Simulation summary

At the DFT-r2SCAN level, the complex formed by carbon on the oxygen site and nitrogen on the oxygen site (CO–NO) in ordered Hf0.5Zr0.5O2 (Pc, no. 7) (an ordered alloy, in its lowest form at each charge) (remark: not checked against measurements) shows a defect relaxation volume for q = 0 of 3.3 Å^3. According to r2SCAN+rVV10 on rev-vdW-DF2 geometries, an ordered monolayer of the carboxylic acid C3H6O2 (R-COOH → RCOO* + ½ H2, R = ethyl) on pristine TiN(100) (remark: not checked against measurements; a small difference, which magnifies errors) has a differential reaction energy per molecule from 3.20 to 3.74 molecules/nm² (negative = favorable) of -2.7 eV and a differential reaction energy per molecule from 3.74 to 4.48 molecules/nm² (negative = favorable) of -2.8 eV. At the CCSD(T)//ωB97X-D3(BJ) level, the gas-phase dissociative electron attachment e⁻ + AlCl2(OiPr) → AlCl2 + OiPr⁻ (remark: not checked against measurements) shows a thermodynamic threshold energy at 0 K of 3.19 eV. According to HISS, a vacant O site near the interface of orthorhombic-phase Hf0.5Zr0.5O2(100) on amorphous SiO2 (0.6 Å into the amorphous SiO2 from interface 1, at a site bonded to 1 Hf + 1 Si) (remark: one site in one model; a metastable level in HSE06; includes a wider rearrangement of the stack; not converged with the cell's size; the same calculation in HSE06 missed its lab check) has a trap level E_t(+2/+1) referenced to E_V of orthorhombic Hf0.5Zr0.5O2 of 6.26 eV. At the transition-state theory on optB88-vdW//r2SCAN+rVV10 level, the reaction C6H5S* + H* → PhSH at a full inhibitor layer of benzenethiol (bound by PhSH + OH* → C6H5S* + H2O; 2.7 per nm²) on a-Al2O3 slab with 7.2 surface OH per nm² (1.11 nm² cell) (remark: r2SCAN+rVV10 missed its lab check on layers' densities and losses; one patch of a glass that a learned potential made; the reference surface relaxed to a lower form; the slab has a lower form) shows an Arrhenius activation energy in the forward direction at 250 °C of 0.13 eV, a log10 of the forward rate constant in s⁻¹ at 250 °C of 11.9 and a log k_b (base 10, backward reaction, s⁻¹) at 250 °C of 8.0. At the r2SCAN+rVV10 level, Dy-doped monoclinic ZrO2 (P21/c) with Dy on 18.8% of cation sites and charge-compensating vacancies on 4.69% of O sites (stress-free, one quasi-random Zr26Dy6O61 cell) shows a β of 98.4 deg and a V/N_cation of 36.05 Å^3. According to binary-encounter-Bethe (BEB) theory on Hartree-Fock orbitals with an ωB97M-V threshold, gaseous Ti(vinyl)4 (name: tetravinyltitanium) (remark: not checked against measurements; Hartree-Fock's electronic state may differ from DFT's) has a maximum total ionisation cross section by electron impact of 23.1 Å² and an electron ionization (EI) cross-section peak energy of 72 eV. At the ωB97M-V/SMD//B3LYP-D4 level, the aqueous oxidation of the Ge-Si bond of Ge(SiH3)3-SiH3 (a cluster model of SiGe) by H2O2 (3 further explicit waters, etchant at 1 mol/L, one-step oxidation) (remark: this method missed its lab check; ωB97M-V's barriers for Ge and SiGe are far above those from measured etch rates) shows a largest free energy barrier at 25 °C measured from the reactants or any preceding minimum of 122.3 kJ/mol, a decadic logarithm of the Eyring–Polanyi rate per bond in s⁻¹ at 25 °C with etchant at 1 mol dm⁻³ of -8.6 and a log_10 of the second-order transition-state theory rate constant per bond in M⁻¹ s⁻¹ (25 °C, dilute limit) of -8.6. According to DFT-r2SCAN, H on O's site in a stack of monoclinic HfO2(010) between TiN(001) electrodes with 3.7 more O per nm² (2.0 Å from the electrode's outer plane at interface 1, at a site bonded to 2 Hf + 1 Ti, 9.4×10¹³ per cm²) (remark: one site in one model; not checked against measurements) has a ΔE_f at the gate-electrode Fermi level, H2 and O2 molecules as references of 4.63 eV. According to rev-vdW-DF2 with HSE06 band edges, K on Y's site in cubic Y2O3 (Ia-3) (on the 8a site with 6 O neighbours at a mean 2.28 Å, with the pure elements as reservoirs) (remark: not checked against measurements) has a ΔH_f (E_F = E_VBM + E_g/2) of 6.42 eV and a most stable charge state with the Fermi level at midgap of -2 e. At the LAK on r2SCAN geometries level, an O atom (bonded to 1 In, 1 Ga and 1 Zn; to 2 In, 1 Ga and 1 Zn without the defect; 1.90 Å from the defect) at an O vacancy (charge 0; the missing O was bonded to 1 In, 1 Ga and 2 Zn; nearest metals Zn at 2.1 Å, Ga at 2.2 Å, In at 2.3 Å, Zn at 2.4 Å and Zn at 3.0 Å) in low-density a-InGaZnO4 model with ρ = 4.75 g·cm⁻³ (remark: such values missed their lab check; a learned potential made the glass) shows a ¹⁷O quadrupole coupling constant (C_Q) of 4.75 MHz. According to DFT-HSE06, fluorine at an interstitial site (F_{i}) in tetragonal tin monoxide (with the pure elements as reservoirs) (remark: an unsure finite-size correction; a lower state may be missing; not checked against measurements) has a ΔH_f (E_F = E_VBM + E_g/2) of -2.21 eV, a most stable charge state with the Fermi level at midgap of 1 e, a defect formation energy ΔH_D,q (q = +1, E_F = E_V) of -2.38 eV and a defect formation energy ΔH_D,q (q = -1, E_F = E_V) of -1.84 eV. According to ωB97M-V//ωB97X-D3(BJ), gaseous InBr3(PMe3) (name: tribromo(trimethylphosphine)indium) has an adiabatic minus vertical energy of the cation (relaxed cation is a loose complex of fragments) of -0.82 eV. At the harmonic transition-state theory on optB88-vdW//rev-vdW-DF2 level, the reaction HF* → F* + H* on Mo/N-terminated β-Mo2N(001) (remark: the same calculation in rev-vdW-DF2 missed its lab check on barriers) shows a log10 k_f(200 °C) in s⁻¹ of 13.0, a log10 k_f(300 °C) in s⁻¹ of 13.0, a log10 k_f(400 °C) in s⁻¹ of 12.9, a log₁₀(k_−1/s⁻¹), reverse step, per site with θ = 1 for each reacting adsorbate, T = 300 °C of 0.1 and a log10 of the probability of reaction per surface impingement from the gas at 300 °C of 0.0. According to HSE06 on r2SCAN geometries, an O atom (neighbours Ga at 1.85 Å (which has 4 O), Ga at 1.96 Å (4 O), Zn at 2.01 Å (4 O), Ga at 2.25 Å (5 O); 3.12 Å from the defect) at an O vacancy (charge +2; the missing O was bonded to 1 Ga and 2 Zn; nearest metals Ga at 2.3 Å, Zn at 2.9 Å, Ga at 2.9 Å, Zn at 2.9 Å and Ga at 3.3 Å) in Ga-Zn-O in the amorphous phase (Ga:Zn at. ratio 5:1) (remark: such values missed their lab check; a learned potential made the glass) has a ¹⁷O quadrupole coupling constant (C_Q) of -3.57 MHz and an EFG tensor asymmetry of 0.33. According to transition-state theory on optB88-vdW//r2SCAN+rVV10, the reaction [C4H9S]* + Mo(PhEt)2 → [C4H9S]Mo(PhEt)* + PhEt (Mo(PhEt)2 = bis(ethylbenzene)molybdenum) at a full inhibitor layer of butanethiol (bound by BuSH → C4H9S* + ½ H2; 5.9 per nm²), less one molecule per cell, on clean Mo(110) (1.54 nm² cell, gas at 10 Pa) (remark: not checked against measurements; a structure isn't fully relaxed; from a constrained structure, not a true saddle; its electronic state is in doubt; the final products' energy is unknown; with estimated vibrations) has a log10 of the net rate per site in s⁻¹ at 150 °C, ignoring competing reactions of -53.9, a log10 of the net rate per site in s⁻¹ at 250 °C, ignoring competing reactions of -44.0 and a log10 of the net rate per site in s⁻¹ at 350 °C, ignoring competing reactions of -37.2.